Simulation summary

- Sr₅CaSe₆ [P6̄2m]: MACE-MPA-0 (machine-learned potential) incompressibility 40 GPa
- Ag₆Al (0001) [R3̄], 7.0 Å thin film: r2SCAN+SOC (remark: doubtful: it includes the strain energy of another functional's geometry) specific surface energy 0.94 J m-2
- Y₃Zn₂Al₇ [R3̄m], Al_Zn[0], supercell of 48 atoms: SOGGA (remark: doubtful) D(E) averaged from about 0.4 eV below to about 0.4 eV above E_F 0.362 states/eV per atom
- RuCo₅Al₆ [C2/m]: r²SCAN D(E) averaged from about 0.4 eV below to about 0.4 eV above E_F 0.269 states/eV per atom
- GeSi₇C₂ [Cm]: r²SCAN volume 16.4 A^3/atom
- Cd3ZnSe4 [Pm], neutral Cd vacancy (site 3 of 3), 32-atom cell, from the pure elements: vdW-DF3-opt1 (remark: doubtful: it includes the strain energy of another functional's geometry) formation enthalpy 3.38 eV
- MoInO₄ (010) [Cmmm], 13.6 Å thin film: GAM magnetization M 0.17 μB per atom
- CuAlSeTe [Cc], Cl_Te, on 1 of 8 sublattice sites: PET-MAD-S 1.6 (machine-learned potential) substitutional energy -0.10 eV
- SrMg5P4 [P-3m1], (11-20) surface, 6.3 Å film: HSE mean nearest-neighbour distance 2.592 angstrom, separation of the film's two opposite outermost atomic planes 4.464 angstrom, shortest interatomic distance 2.481 angstrom
- FeAg₃F₇ [Cmmm]: r²SCAN (remark: not the ground state) D(E) averaged from about 0.4 eV below to about 0.4 eV above E_F 0.345 states/eV per atom, spin polarisation near the Fermi level 56.57 %, maximum atom-resolved spin moment 4.133 Bohr magnetons
- LaNiAl [P21/c], Cd substituting for Al, 1 in 8: MS-B86bl (remark: doubtful: it includes the strain energy of another functional's geometry) substitutional energy 0.77 eV
- H2VSeO5 [P-1], Sb substituting for Se, 1 in 4: r2SCAN+D3(BJ) cell spin magnetic moment 3 Bohr magnetons, maximum atom-resolved spin moment 1.026 Bohr magnetons
- Sc₆IrSb₂ [P31m], Sb_Sc[0] (11-fold site), supercell of 27 atoms: r2SCAN+SOC D(E) averaged from about 0.4 eV below to about 0.4 eV above E_F 0.833 states/eV per atom
- LaRh₂GaGe [I4mm], Zn_Ga, on 1 of 5 sublattice sites: r²SCAN D(E) averaged from about 0.4 eV below to about 0.4 eV above E_F 0.480 states/eV per atom
- WRhPt [Imm2]: PBEsol+DMFT maximum long-time d-shell magnetic moment in the paramagnetic phase 0.000 Bohr magnetons, largest instantaneous d-electron local moment 1.254 Bohr magnetons, mass enhancement m*/m 1.048
- AgAlTe₂ [I4̄2d]: GGA-PBEsol stiffness matrix element C44 24.12 GPa, ν_H 0.342, longitudinal wave velocity of the polycrystalline aggregate 3.699 km/s, S-wave velocity of the polycrystalline material 1.812 km/s, Debye temperature (elastic) 195.4 K
- MoRu₂Al (110) [P4/mmm], 8.4 Å thin film: DFT-LDA E_vac − E_F 5.04 eV
- VRh (110) [P4/mmm], 21.0 Å thin film: HISS E_vac − E_F 4.62 eV
- Ba2ThAg2Se5 [C2/m], Sr substituting for Ba, 1 in 6: GGA-PBEsol substitutional energy 0.35 eV
- YAl2 [I41/amd]: GGA-PBEsol volume 19.8 A^3/atom
- Rb2LiRhBr6 [P-3m1], (11-20) surface, 10.9 Å film: HSE mean nearest-neighbour distance 2.687 angstrom, separation of the film's two opposite outermost atomic planes 10.84 angstrom, shortest interatomic distance 2.477 angstrom
- VMo, film, in (001) orientation,, around 12 Å thick, {100} surface in the parent cubic setting, substitutional W on the outermost Mo sites: GGA-PBEsol D(E) averaged from about 0.2 eV below to about 0.2 eV above E_F 1.252 states/eV per atom
- BaMoO₄ [C2/c], Ca_Mo, on 1 of 4 sublattice sites: r²SCAN substitutional energy 8.29 eV
- Ge₃Si₂ (001) [I4₁/amd], slab thickness 20.9 Å, H-passivated: r²SCAN electron affinity χ 3.79 eV
- Tl₃BS₃ [P2₁/m], Br_S (site 2 of 2), on 1 of 12 sublattice sites: PET-OMat-S (machine-learned potential) (remark: doubtful: it includes the strain energy of another functional's geometry) substitutional energy 0.39 eV
- Cs₂TaSBr₅ [I4mm], Cl_Br (site 2 of 2), on 1 of 20 sublattice sites: HSE calculated widest gap in the density of states around E_F 2.897 eV, calculated HOMO-LUMO energy gap ΔE_HL 2.897 eV
- Tl₂PdCl₃Br [Amm2], Pb_Tl, on 1 of 8 sublattice sites: HSE substitutional energy 0.82 eV
- Ag₂SnSb [P2₁/m], V_Sn[0], supercell of 32 atoms: r2SCAN+SOC D(E) averaged from about 0.4 eV below to about 0.4 eV above E_F 0.355 states/eV per atom
- Ga₇P₄As₃ [Cm], Si_Ga (site 7 of 7), on 1 of 14 sublattice sites: PET-MAD-S 1.6 (machine-learned potential) substitutional energy 0.85 eV
- BaSrPt₈B₂ [P6/mmm]: HISS D(E) averaged from about 0.4 eV below to about 0.4 eV above E_F 0.335 states/eV per atom
- UPt₂Sn [P6₃/mmc], Ga_Sn, on 1 of 8 sublattice sites: GGA-PBEsol D(E) averaged from about 0.4 eV below to about 0.4 eV above E_F 1.643 states/eV per atom, spin polarisation near the Fermi level 40.28 %, cell spin magnetic moment 10.79 Bohr magnetons, maximum atom-resolved spin moment 1.306 Bohr magnetons
- Ti₅Sb₃ [P6₃/mcm], Sc_Ti (8-fold site), on 1 of 20 sublattice sites: PBEsol+DMFT maximum long-time d-shell magnetic moment in the paramagnetic phase 0.417 Bohr magnetons, largest instantaneous d-electron local moment 1.726 Bohr magnetons